Simulation summary

formula & symmetry & system & functional & remark & result \\
\hline
tetragonal Sn$_6$Ni$_4$Y & I$\bar{4}$2m, #121 & (100) slab, film thickness 10.1 Å & optPBE-vdW & doubtful: it includes the strain energy of another functional's geometry & surface energy 0.9 J/m² \\
orthorhombic inverse perovskite Sr$_3$SiO & - & (100) slab, film thickness 7.1 Å & HSE06 hybrid DFT & - & mean distance to the nearest neighbour 2.591 Å; distance between the film's outermost nuclei 6.077 Å; shortest distance between two atoms 2.390 Å \\
tetragonal Al$_5$Ni$_3$Pt$_2$ & P4/mmm, #123 & (101) slab, film thickness 5.8 Å & BEEF-vdW & - & work function 4.4 eV \\
hexagonal Al$_3$CuMo$_2$ & P6$_3$/mmc, #194 & - & optB88-vdW & - & density of states within about 0.4 eV of the Fermi level 0.487 states/eV per atom \\
tetragonal Cu$_2$YbSi$_2$ & I4/mmm, #139 & - & DFT-LDA & doubtful: it includes the strain energy of another functional's geometry & formation energy -0.5 eV per atom \\
Ti5MnIr6 & Immm & neutral Ir vacancy (13-fold site), 24-atom cell, from the pure elements & GGA-PBEsol & - & formation energy 2.5 eV \\
hexagonal Ti$_4$C$_2$PSe & P$\bar{6}$m2, #187 & neutral P on the Se site (P$_{Se}$), 32-atom host supercell & r²SCAN+SOC & - & density of states within about 0.4 eV of the Fermi level 0.430 states/eV per atom \\
TiMn2O6 & P-31m & - & PBEsol+SOC & not the ground state & net magnetic moment 0.7 μB per atom \\